Calculated properties

formula  system  method  remark  result
freestanding HfO$_2$ membrane with (100) faces and 6 cation layers, derived from the monoclinic P21/c polymorph  each surface carrying 1 added HCl per 27 Å²  r2SCAN+rVV10  not checked against measurements  mean surface M–(μ_2-OH) distance 2.07 Å; average Bader charge per surface OH group with 2 cation neighbors -0.65 e
freestanding ZrO$_2$ membrane with (-111) faces and 3 cation layers, derived from the monoclinic P21/c polymorph  each surface carrying 4 added H$_2$O per 44 Å²  r2SCAN+rVV10  not checked against measurements; some molecules are loosely bound and turn easily; sensitive to the arrangement of H  average bond length of OH bonded to 2 cations on the surface with the higher vacuum level 2.24 Å; average Bader charge of OH bonded to 2 cations on the surface with the higher vacuum level -0.71 e; mean Bader charge of H2O bound to no cations (at the face with the higher vacuum level) -0.01 e; average cation–H$_2$O bond length for H$_2$O coordinated to 1 cation on the higher-vacuum-level face 2.34 Å; ⟨q$_{Bader}$⟩ for H$_2$O coordinated by 1 cation on the higher-E$_{vac}$ surface 0.00 e
a free-standing (011) film of 8 cation layers cut from polar orthorhombic (Pca21) Hf0.5Zr0.5O2  polar axis c, Hf and Zr in alternate planes, with 3 HF taken up on each face per 37 Å² cell  r2SCAN+rVV10  not checked against measurements  average M–OH distance for OH bridging 2 metal centers on the P− side 2.14 Å; mean Bader charge on OH bonded to 2 cations at the negative polar face -0.66 e; average cation–H$_2$O bond length for 1-fold coordinated H$_2$O on the negative polar surface 2.29 Å; ⟨q$_{Bader}$⟩ for H$_2$O coordinated by 1 cation on the negative polar face 0.06 e
isolated slab of 6 cation layers cleaved from bulk brookite TiO$_2$ parallel to (001)  Miller indices referred to a 9.2 × 5.4 × 5.1 Å cell, 5 H$_2$O adsorbed per 50 Å² surface cell on each side  r2SCAN+rVV10  not checked against measurements; some molecules are loosely bound and turn easily; sensitive to the arrangement of H  mean bond length of OH with 2 nearest-neighbour cations at the face of lower vacuum energy 2.07 Å; average net Bader charge of OH with 2 cation neighbors at the lower-vacuum-level surface -0.62 e; mean Bader charge of H2O bound to no cations (at the face with the lower vacuum level) 0.00 e; average bond length of H$_2$O bonded to 1 cation on the surface with the lower vacuum level 2.18 Å; mean q$_{Bader}$ of H$_2$O bound to 1 cation (face with lower E$_{vac}$) 0.02 e
isolated slab of 6 cation layers cleaved from bulk rutile SnO$_2$ (P42/mnm) along the (101) plane  each surface carrying 1 added HF per 27 Å²  r2SCAN+rVV10  not checked against measurements  mean surface M–(μ_2-OH) distance 2.08 Å; average Bader charge per surface OH group with 2 cation neighbors -0.59 e